Calculated properties

compound & symmetry & system & functional & remark & result & experimental value \\
\hline
NiCo$_{2}$RuSi$_{8}$ & Pmmm, #47 & - & optB86b-vdW & - & mean density of states in a window of roughly ±0.4 eV centred on E$_{F}$ 0.339 states/eV per atom & - \\
TaNb3O8 & P2/m & - & SCAN & - & mean density of states in a window of roughly ±0.4 eV centred on E$_{F}$ 0.412 states/eV per atom & - \\
HfIr2TiO8 & Pm & at 8 GPa & AM05 & - & mean density of states in a window of roughly ±0.4 eV centred on E$_{F}$ 0.309 states/eV per atom & - \\
Ru2IrNiSi8 & R3m & - & vdW-DF-cx & - & mean density of states in a window of roughly ±0.4 eV centred on E$_{F}$ 0.393 states/eV per atom & - \\
TiNbSe$_{4}$ & Pmn2$_{1}$, #31 & - & DFT (PBEsol) & doubtful & mean density of states in a window of roughly ±0.4 eV centred on E$_{F}$ 0.544 states/eV per atom & - \\
PtCo$_{3}$Si$_{8}$ & Pmmm, #47 & - & DFT-LDA & - & mean density of states in a window of roughly ±0.4 eV centred on E$_{F}$ 0.293 states/eV per atom & - \\
Zn$_{3}$Mn & P4/mmm, #123 & (001) plane strained biaxially by +0.8% & DFT (PBEsol) & - & mean density of states in a window of roughly ±0.4 eV centred on E$_{F}$ 0.412 states/eV per atom; maximum local spin moment 2.616 μ_B; strain energy per atom 0.440 meV atom⁻¹; average in-plane normal stress (+ tensile, − compressive) 1.049 GPa & unstrained Zn3Mn (α): ordered moment = 2.5 μB (for Mn, neutron diffraction) \\
SbB5N6 & P-6m2 & - & r²SCAN+rVV10 & - & mean density of states in a window of roughly ±0.4 eV centred on E$_{F}$ 0.150 states/eV per atom & - \\
Nb$_{2}$HfPb$_{3}$O$_{9}$ & Cmmm, #65 & +1% biaxial strain in (001), no Poisson relaxation & WC & - & mean density of states in a window of roughly ±0.4 eV centred on E$_{F}$ 0.315 states/eV per atom; strain energy per atom 3.807 meV atom⁻¹; average in-plane normal stress (+ tensile, − compressive) 4.311 GPa & - \\
Nb5Ge3 & I4/mcm & -4.5% biaxial strain in the (110) plane, other dimensions held & DFT (PBE) & - & mean density of states in a window of roughly ±0.4 eV centred on E$_{F}$ 0.422 states/eV per atom; strain energy per atom 105.4 meV atom⁻¹; average in-plane normal stress (+ tensile, − compressive) -24.28 GPa & - \\
HfTa2TiO8 & Pm & at 8 GPa & DFT (PBEsol) & - & mean density of states in a window of roughly ±0.4 eV centred on E$_{F}$ 0.432 states/eV per atom; spin polarization near E$_{F}$ 15.67 %; maximum local spin moment 0.299 μ_B & - \\
Hf2ZrC3 & P21/m & - & DFT (PBE) & - & mean density of states in a window of roughly ±0.4 eV centred on E$_{F}$ 0.146 states/eV per atom & - \\
ordered Hf$_{0.5}$Zr$_{0.5}$C & P4/mmm, #123 & - & DFT (PBEsol) & - & mean density of states in a window of roughly ±0.4 eV centred on E$_{F}$ 0.154 states/eV per atom; configurational energy (R-3m ordering taken as zero) 1.169 meV atom⁻¹ & - \\
HfMo$_{3}$S$_{8}$ & P-6m2, #187 & - & rev-vdW-DF2 & - & mean density of states in a window of roughly ±0.4 eV centred on E$_{F}$ 0.115 states/eV per atom & - \\
CoNiSb6 & C2/m & +2% biaxial strain in the (001) plane & DFT (PBEsol) & doubtful & mean density of states in a window of roughly ±0.4 eV centred on E$_{F}$ 0.425 states/eV per atom & - \\
SnWS$_{4}$ & Pmma, #51 & - & r²SCAN+rVV10 & doubtful: it relaxed to a cell whose proportions differ from the given one's by over 8% & mean density of states in a window of roughly ±0.4 eV centred on E$_{F}$ 0.289 states/eV per atom & - \\
Co$_{2}$NiSe$_{4}$ & Fd-3m, #227 & (001) plane strained biaxially by -1% & DFT (PBEsol) & - & mean density of states in a window of roughly ±0.4 eV centred on E$_{F}$ 0.489 states/eV per atom; strain energy per atom 2.095 meV atom⁻¹; average in-plane normal stress (+ tensile, − compressive) -2.075 GPa & - \\
NbW2MoS8 & Pmm2 & +1% biaxial strain in the (010) plane & DFT (PBE) & - & mean density of states in a window of roughly ±0.4 eV centred on E$_{F}$ 0.224 states/eV per atom & - \\
Ni$_{3}$Li$_{2}$SbO$_{8}$ & R-3m, #166 & (0001) plane strained biaxially by +1.5% & DFT (PBE) & - & mean density of states in a window of roughly ±0.4 eV centred on E$_{F}$ 0.392 states/eV per atom; spin polarization near E$_{F}$ 94.71 %; maximum local spin moment 0.768 μ_B & - \\
MnP-type IrSi & - & - & DFT-LDA & - & mean density of states in a window of roughly ±0.4 eV centred on E$_{F}$ 0.390 states/eV per atom & - \\
Fe$_{5}$B$_{2}$Si & I4/mcm, #140 & (001) plane strained biaxially by -2.4% & DFT-LDA & - & mean density of states in a window of roughly ±0.4 eV centred on E$_{F}$ 0.908 states/eV per atom; spin polarization near E$_{F}$ -39.94 %; maximum local spin moment 1.799 μ_B & - \\
MoTe$_{2}$ & Pa-3, #205 & - & DFT-LDA & - & mean density of states in a window of roughly ±0.4 eV centred on E$_{F}$ 0.961 states/eV per atom; spin polarization near E$_{F}$ -22.57 %; maximum local spin moment 1.316 μ_B & - \\
Hg4Cr2As3I3 & Pm & no spin & DFT (PBE) & - & mean density of states in a window of roughly ±0.4 eV centred on E$_{F}$ 0.903 states/eV per atom & - \\
MoTiN$_{2}$ & P-6, #174 & +1% strain applied along the [11-20] axis & DFT-LDA & doubtful & mean density of states in a window of roughly ±0.4 eV centred on E$_{F}$ 0.244 states/eV per atom & - \\
HfW4NbC6 & P3m1 & on the lattice of HfTa4NbC6 & r2SCAN meta-GGA & - & mean density of states in a window of roughly ±0.4 eV centred on E$_{F}$ 0.381 states/eV per atom & - \\
MnSb & Cmcm, #63 & - & LAK & - & mean density of states in a window of roughly ±0.4 eV centred on E$_{F}$ 0.445 states/eV per atom; maximum local spin moment 3.297 μ_B & MnSb (NiAs type, P63/mmc): ordered moment = 3.3 μB (powder, for Mn, 293 K, magnetic form factor extrapolated to zero scattering vector, neutron diffraction) \\
NbFeAs$_{2}$Cl$_{2}$ & P-6m2, #187 & collinear AFM, moments changing sign from one (10-10) plane to the next & DFT (PBE) & - & mean density of states in a window of roughly ±0.4 eV centred on E$_{F}$ 0.460 states/eV per atom; maximum local spin moment 1.648 μ_B & - \\
NbW$_{3}$S$_{8}$ & P-6m2, #187 & - & LDA (VWN) & doubtful & mean density of states in a window of roughly ±0.4 eV centred on E$_{F}$ 0.187 states/eV per atom & - \\
VMo$_{2}$WS$_{8}$ & Imm2, #44 & [001], [010] shear strain component = +1.5% & GFN1-xTB (tight binding) & doubtful: it relaxed to a cell whose proportions differ from the given one's by over 8% & mean density of states in a window of roughly ±0.4 eV centred on E$_{F}$ 0.393 states/eV per atom; strain energy per atom 0.062 meV atom⁻¹; stress in shear 0.072 GPa & - \\
Nb4CN3 & Pmm2 & +1.12% shear strain between [100] and [001] & DFT (PBE) & - & mean density of states in a window of roughly ±0.4 eV centred on E$_{F}$ 0.322 states/eV per atom; strain energy per atom 0.886 meV atom⁻¹; stress in shear 2.242 GPa & - \\
Sn$_{2}$Li$_{2}$CeLa & P-6m2, #187 & in the unit cell of LaCeCu$_{2}$Sn$_{2}$ & DFT (PBEsol) & doubtful & mean density of states in a window of roughly ±0.4 eV centred on E$_{F}$ 1.216 states/eV per atom; spin polarization near E$_{F}$ 53.84 % & - \\
PbSnSi & P3m1, #156 & in the unit cell of SnGeSi & DFT (PBE) & - & mean density of states in a window of roughly ±0.4 eV centred on E$_{F}$ 0.353 states/eV per atom & - \\